DFT results

## cadmium zinc selenide (Cd5ZnSe6) [R3, No. 146]
DFT-LDA results
electron effective mass: 0.03 mₑ